DFT results

Compound  Symmetry  Case  Theory  Calculated band gap [eV]  experiment
tetragonal Sc2Zn  No. 139  -  HSE06  0.00  -
tetragonal PoGa2Te4  No. 87  -  TASK  1.87  -
YAlIn2N4  P-42m  -  HSE06  1.78  -
AlSbO2  C2/m  -  HISS  0.00  -
monoclinic CaPN  No. 11  -  PBEsol  0.00  -
rhombohedral In2Al2P3Sb  No. 160  fixed Ga2Al2P3Sb cell  HSE06  1.09  -
alpha-germanium(IV) nitride  -  -  HLE17  2.51  -
P2Se  C2/m  -  HSE06+D3(BJ)  0.54  -
trigonal Cs2Y2S3Te  No. 156  biaxially strained by -3% in the (0001) plane  HSE06  1.29  -
rhombohedral Cd3HgTe4  No. 160  P = 2 GPa  HSE12  1.33  Cd0.75Hg0.25Te (alloy, F-43m): optical gap = 1.15 eV (film, electrodeposited as x = 0.72, annealed at 300 C with Hg loss, optical absorption)
trigonal Fe3As2  No. 164  fixed Ru3As2 cell  LDA  0.00  -
tetragonal NbVC  No. 122  -  mBEEF  0.00  -
rhombohedral Cd5S2Se3  No. 166  -  HISS  0.87  -
tetragonal BaCa2SiO5  No. 111  -  HSE06  3.97  -
orthorhombic HfTaNbMo3  No. 35  fixed TiTaNbMo3 cell  HSE03  0.00  -
orthorhombic In4AlSbP4  No. 44  -  BEEF-vdW  0.32  -